Simulation summary

Crystal	Space group	Case	Method	Remark	Result
amorphous multicomponent oxide with In, Ga and Zn cations in a mole ratio of 1:3:6	-	O atom (of a hydroxyl; neighbours Zn at 1.99 Å (which has 4 O), Zn at 2.01 Å (4 O), Zn at 2.04 Å (4 O); H at 0.971 Å; 0.97 Å from the defect) at interstitial H (charge +1; as a hydroxyl; nearest metals Zn at 2.5 Å, Zn at 2.5 Å, Zn at 2.6 Å, Ga at 3.1 Å and In at 3.6 Å)	HSE06 ΔSCF on r²SCAN geometries	a learned potential made the glass; includes a lasting rearrangement of the glass; without the cell's charged background, about 0.2 eV higher per unit of positive charge	core-level O 1s binding-energy shift (relative to its element's mean in the defect-free film) 2.12 eV
cubic Y2O3	-	N replacing O next to Si replacing Y, charge +3, spin 1/2, on the Y site with 6 O at a mean 2.28 Å, about C1 symmetry, nucleus: Y with 6 O at 2.17 to 2.66 Å, 3.48 Å from the atom with the most spin	HSE06	the isotropic part lacks core polarization	principal ⁸⁹Y hyperfine value (smallest in size) -3.39 MHz; principal ⁸⁹Y hyperfine value (middle in size) -3.40 MHz; principal ⁸⁹Y hyperfine value (largest in size) -5.82 MHz
reaction Ni(CH3C(O)CHC(CH2)O)* → Ni* + CH3C(O)CHC(CH2)O* on Ni/Si-terminated NiSi(010) (axes b < a < c)	-	-	harmonic transition-state theory on rev-vdW-DF2	this method missed its lab check on barriers	log10 of the forward rate constant in s⁻¹ (200 °C) 11.2; log10 of the forward rate constant in s⁻¹ (300 °C) 11.7; log10 of the forward rate constant in s⁻¹ (400 °C) 12.0; log10 of the backward rate constant in s⁻¹ (300 °C, per site at unit coverages) 4.6
O vacancy whose neighbors include 2 N in place of 2 O, near the interface of a-HfO2 on a-InGaZn4O7	-	0.6 Å into the amorphous InGaZn4O7 from interface 1	TASK	one site in one model; shallow levels aren't counted; involves a charge at which two N have bonded as N2 or its anion; the defect moves or rebonds away from this site; includes a wider rearrangement of the stack; a more oxidized form may be more stable	stable charge with the Fermi level at the VBM of amorphous InGaZn4O7 6 e
the aqueous oxidation of the Ga-N bond of GaCl2(H2O)-NH2 (a cluster model of GaN) by Br2	-	3 further explicit waters, etchant at 1 mol/L, multistep oxidation	ωB97M-V/SMD//B3LYP-D4	this method missed its lab check; no saddle was found, so a constrained structure stands in for it; includes the metal's uptake of water; the metal may hold too few waters	electronic energy of the first transition state relative to the separated reactants (N-Br forms) 40.8 kJ/mol
O diffusion along the coincidence interface of Rh(111) with N-terminated TiN(111)	-	matched at 16:13 surface cells, rotated by 13.9°, TiN strained by -0.4% and -0.4%	PBEsol	the same calculation in r2SCAN missed its lab check; an idealized interface	energy of the substitutional O above the most stable state of O there 0.00 eV
reaction Hf(NH2)Cp2Cl2* → HfCp2Cl2* + NH2* on Hf/N-terminated HfN(100)	-	-	optB88-vdW//rev-vdW-DF2	the same calculation in rev-vdW-DF2 missed its lab check; an adsorbate's ring lies on the surface, and has nearly left its metal	activation barrier from the adsorbed reactant 1.34 eV
non-polar orthorhombic (Pbcn) Hf0.75Zr0.25O2 with Ge on 3.12% of the cation sites	-	stress-free, one quasi-random Hf23Zr8GeO64 cell	r²SCAN+rVV10	-	effective coordination number of O 2.9; mean bond length of O 2.076 Å
amorphous multicomponent oxide with In, Ga and Zn cations in a mole ratio of 5:1:6	-	O atom (bonded to 1 In, 1 Ga and 2 Zn; 2.63 Å from the defect) at an O vacancy (charge 0; the missing O was bonded to 1 In, 1 Ga and 2 Zn; nearest metals Ga at 1.4 Å, Zn at 1.6 Å, Zn at 1.7 Å, In at 2.7 Å and Zn at 3.3 Å)	HSE06 on r²SCAN geometries	such values missed their lab check; a learned potential made the glass	quadrupole coupling C_Q of ¹⁷O -2.73 MHz
cubic BAs	F-43m, No. 216	Be_i migration, path: the lowest for long-range travel, charge +2	r²SCAN	not checked against measurements	lowest principal value of the saddle's elastic dipole less the ground state's orientation average (positive if it expands the crystal) 0.6 eV; middle principal value of the saddle's elastic dipole less the ground state's orientation average (positive if it expands the crystal) 3.3 eV; highest principal value of the saddle's elastic dipole less the ground state's orientation average (positive if it expands the crystal) 3.3 eV
short-circuited Cr(111)/HfO2(111)/Cr(111) capacitor with the film in the ferroelectric Pca2_1 phase	-	6 cation planes thick, bcc Cr strained to fit the film, abrupt single-domain model, polarization counted from cubic fluorite, planes counted from the interface that the polarization points away from	r²SCAN+rVV10	not checked against measurements; the electrode is strained by up to 5.6%	out-of-plane polar cation-anion offset in cation plane 1 0.17 Å; out-of-plane polar cation-anion offset in cation plane 2 0.20 Å; out-of-plane polar cation-anion offset in cation plane 3 0.19 Å; out-of-plane polar cation-anion offset in cation plane 4 0.19 Å; out-of-plane polar cation-anion offset in cation plane 5 0.20 Å; out-of-plane polar cation-anion offset in cation plane 6 0.25 Å
clean (0001) surface of cobalt	-	O atom (bonded to H and O) of intact adsorbed H2O2, coverage 1.19 per nm²	PBEsol ΔSCF on r²SCAN+rVV10 geometries	not checked against measurements; at best metastable, as a reacted form is lower	core-level O 1s binding-energy shift (relative to O bonded to H and O in gaseous H2O2, after adding the adsorbate-free surface's work function) -4.23 eV
hydroxylated rutile SnO2(110), with 4.7 terminal OH and 4.7 bridging OH per nm²	-	C atom (in C4H12N2Sn; bonded to 3 H and N; one of 4 alike) of the adsorbed product of the step O-H* + O-Sn(NMe2)3* → (O)2Sn(NMe2)2* + HNMe2 (earlier: Sn(NMe2)4 binds at O-H and loses NMe2 as HNMe2), coverage 0.78 per nm²	r²SCAN ΔSCF on r²SCAN+rVV10 geometries	not checked against measurements; the product may have lower forms	core-level C 1s binding-energy shift (relative to C bonded to 3 H and N in gaseous Sn(NMe2)4) 0.27 eV; initial-state part of the C 1s shift (relative to C bonded to 3 H and N in gaseous Sn(NMe2)4) 1.03 eV; final-state (screening) part of the C 1s shift (relative to C bonded to 3 H and N in gaseous Sn(NMe2)4) -0.76 eV
a-HfO2 functionalized with OH at 6.7 groups/nm²	-	surface Hf atom (bonded to 6 O, and to Cl of the adsorbate; 3.3 Å below the adsorbate-free surface's top heavy atom) beside intact adsorbed GaCl3, coverage 0.84 per nm²	HSE06 ΔSCF on r²SCAN+rVV10 geometries	its lab check passed, but had no case like this; one small patch, and a learned potential made the glass; a bond of the surface opens; less sure for a transition metal in a compound	core-level Hf 4f7/2 binding-energy shift (relative to the substrate's own line) 0.32 eV
Ge(100)-(2×1):H,OH (one OH and one H per dimer, every OH on the same side of the row) after substituting Cl for 2.3 OH per nm²	-	removal of one surface atom as GeCl2(g), 1.28 nm² cell	RPBE//r²SCAN+rVV10	not checked against measurements; an upper bound	removal energy (at the easiest site found, with any ligands taken from the surface) 2.25 eV
HF2⁻-induced splitting of Zr(OH)3-OZr(OH)3 (ZrO2 model cluster) at its Zr–O bond under aqueous conditions	-	2 further explicit waters, etchant at 1 mol/L, a path on which the metal first binds the new group	r²SCAN-D4/SMD//B3LYP-D4	this method missed its lab check; includes the metal's uptake of water; the metal may hold too few waters; forms with a further bridge, which can be much lower, were left out	Gibbs energy of the reactant complex relative to the separated reactants (25 °C) -34.6 kJ/mol; Gibbs energy of the first transition state relative to the separated reactants (Zr-F forms, 25 °C) -24.9 kJ/mol; Gibbs energy of the first intermediate relative to the separated reactants (with the bond whole and a new group other than water on the metal, 25 °C) -84.1 kJ/mol; Gibbs energy of the second transition state relative to the separated reactants (Zr-F forms, 25 °C) -71.5 kJ/mol; Gibbs energy of the second intermediate relative to the separated reactants (with the bond whole and a new group other than water on the metal, 25 °C) -132.3 kJ/mol; Gibbs energy of the third transition state relative to the separated reactants (H transfer, 25 °C) -82.1 kJ/mol
isolated Pt adatom on Al(111) under 3% biaxial compressive strain	-	-	r²SCAN+rVV10	this method missed its lab check on metal adatoms	adsorption energy from the free atom (negative if bound) -6.192 eV
clean TiC(100) surface	-	ordered monolayer of the thiol C8H18S (R-SH → RS* + ½ H2, R = octyl), 4.29 molecules per nm², 2 per cell	optB88-vdW on rev-vdW-DF2 geometries	not checked against measurements; noisy by about 0.05 eV	work function of the uncoated surface 4.70 eV
F on O's site in amorphous In-Zn oxide (In:Zn = 1:3)	-	at an O site originally bonded to Zn at 1.95 Å, Zn at 1.99 Å, Zn at 2.04 Å, In at 2.08 Å, Fermi level at the conduction band minimum, against ½F2 and ½O2	r²SCAN	a learned potential made the glass; not checked against measurements; one site in one model; may include the glass's own relaxation; includes a lasting rearrangement of the glass	formation energy (charge +1) -1.69 eV
Ti2N	P42/mnm, No. 136	Na solute, rich limits set by the pure elements or spontaneous vacancies, ignoring other compounds	optB86b-vdW on r²SCAN geometries	the same calculation in r2SCAN missed its lab check	equilibrium activation energy of diffusion by Ti vacancies, from its most stable site (Ti-rich) 5.86 eV; equilibrium activation energy of diffusion by Ti vacancies, from its most stable site (N-rich) 3.69 eV
amorphous multicomponent oxide with In, Ga and Zn cations in a mole ratio of 4:1:1	-	In atom (bonded to 6 O; 2.80 Å from the defect) at interstitial H (charge +1; as a hydroxyl; nearest metals In at 2.7 Å, Zn at 2.7 Å, Zn at 2.8 Å, In at 2.8 Å and In at 2.9 Å)	HSE06 on r²SCAN geometries	such values missed their lab check, which had only other elements; a learned potential made the glass	quadrupole coupling C_Q of ¹¹⁵In 180 MHz
N vacancy near the interface of SiO2 on Si3N4 (model 2)	-	1.2 Å into the amorphous Si3N4 from interface 2, at a site bonded to 3 Si, Fermi level at the VBM of amorphous Si3N4, against N2 molecules	HISS	one site in one model; the defect moves or rebonds away from this site; not checked against measurements	formation energy (charge +1) 1.63 eV
fourth intermediate in the aqueous cleavage of the Si-N bond of Si(OSiH3)2(NH2)-NHSiH3 (a cluster model of silicon oxynitride) by HF with H3PO4	-	3 further explicit waters, etchant at 1 mol/L, its parts already together, associative path; at this point: adduct	B3LYP-D4/C-PCM	-	Si-N distance (bond to the leaving group) 1.942 Å; Si-F distance (new bond) 1.634 Å; angle between the new bond and the bond to the leaving group 89 degrees
N replacing O, plus added H, near the interface of an amorphous HfO2 layer on amorphous In2O3	-	0.6 Å into the amorphous In2O3 from interface 1	r²SCAN	one site in one model; includes a wider rearrangement of the stack; a lower state of another sort isn't counted; the passivant doesn't stay bonded at the defect; an unsure charge correction; its depth differs with its charge; not checked against measurements	binding energy (positive if bound) relative to interstitial H 4.9 Å into the amorphous In2O3 (Fermi level at the VBM of amorphous In2O3) -0.39 eV; binding energy (positive if bound) relative to interstitial H 4.9 Å into the amorphous In2O3 (Fermi level at mid-gap of amorphous In2O3) -0.39 eV; binding energy (positive if bound) relative to interstitial H 4.9 Å into the amorphous In2O3 (Fermi level at the CBM of amorphous In2O3) -0.39 eV
zinc-blende CdTe	F-43m	Sb on Cd's site, net spin 0 μB at charge +1 and 1 μB at charge 0	HSE06	one vibration describes it poorly; such barriers missed their lab check, and real ones can be far lower	classical capture barrier from the configuration-coordinate curves (electron capture at charge +1) 0.13 eV
the reaction CH3OH* → CH3* + OH* on Si/Ti-terminated Ti5Si3(0001)	-	-	r²SCAN+rVV10//rev-vdW-DF2	not checked against measurements; run without spin, with rev-vdW-DF2's change with spin added; the program warned about an electronic state	reaction energy (each species adsorbed separately) -3.39 eV
hydroxylated hexagonal La2O3(0001), with 10.0 OH per nm²	-	band of the Mo-O stretch of O bonded to three La and Mo (mixed with the symmetric La-O stretch of O bonded to three La and Mo; one mode per cell) at the reacting site after the step O-H* + MoO2Cl2 → O-MoO2Cl* + HCl, 1.2 nm² cell	r²SCAN+rVV10	one of several forms of this termination; the product may have lower forms	mean length of the stretching bonds 1.822 Å; Cartesian force constant between the bond's two atoms (along the bond) 23.4 eV/Å²; share of the named motion in the band 54 %
InAs(110) surface without adsorbates	-	neutral O atom on As's site, 1.57 nm² cell	HSE06-D3(BJ)//r²SCAN+rVV10	r2SCAN+rVV10 missed its lab check	segregation energy from the sixth atomic layer to the top atomic layer (negative if favourable) -0.84 eV; segregation energy from the sixth atomic layer to the second atomic layer (negative if favourable) -0.25 eV; segregation energy from the sixth atomic layer to the third atomic layer (negative if favourable) 0.06 eV; segregation energy from the sixth atomic layer to the fourth atomic layer (negative if favourable) -0.05 eV
clean RuO2(110) surface	-	ordered monolayer of the sulfonic acid C12H26O3S (R-SO3H → RSO3* + H*, R = dodecyl, H* on a surface anion), 3.4 molecules per nm², 2 per cell	r²SCAN+rVV10 on rev-vdW-DF2 geometries	this kind of calculation missed its lab check; r2SCAN+rVV10's magnetism here may be an artefact; such changes were mostly too negative; without spin, though the layer may be magnetic	change in work function on coating 0.02 eV
β-ZrF4(100) with one added ZrF4 unit	-	reaction Zr(DME)* + 4 F* → ZrF4(DME)(g) (DME = 1,2-dimethoxyethane) at the added Zr atom (originally bonded to 6 F), 1.54 nm² cell	ωB97M-V//r²SCAN+rVV10	not checked against measurements	desorption energy of the etch product 2.99 eV
4H-SiC	-	H replacing C, 4H polytype, quasi-cubic (k) C site, charge -1, H relaxed off the site, no free-carrier scattering, 1e20 defects/cm³, averaged over directions	HSE06 (partly with r²SCAN force constants) + T-matrix and Boltzmann transport	the same calculation in r2SCAN missed its lab check on dopants that give free carriers; the defect's scattering is probably a little low; from a small supercell, whose images affect the defect strongly; rough, as an atom is too loosely held to be harmonic	lattice thermal conductivity at 300 K (with only the defect's force-constant change) 95.4 W/(m K)
amorphous In-Ga oxide (In:Ga = 1:1)	-	O atom (neighbours Ga at 1.93 Å (which has 3 O), Ga at 1.93 Å (6 O), In at 2.19 Å (6 O); 3.29 Å from the defect) at an O vacancy with one H 3.2 Å away (charge -1; as H on metal; the missing O was bonded to 3 In and 1 Ga; the metals nearest to the vacant site are Ga at 1.7 Å, In at 1.8 Å, In at 2.5 Å, Ga at 3.6 Å and Ga at 3.7 Å)	r²SCAN ΔSCF	not checked against measurements; a learned potential made the glass; metals trap two of the electrons, and in HSE06 such forms are almost never as stable as charge +1; without the cell's charged background, about 0.2 eV higher per unit of positive charge	core-level O 1s binding-energy shift (relative to its element's mean in the defect-free film) -0.65 eV